At the r2SCAN+U level, CrTi2O5 (P-1) shows a bulk modulus of 204 GPa.
At the DFT (r2SCAN) level, Sc2W3Si4 (Pnma) shows a bulk modulus of 193 GPa.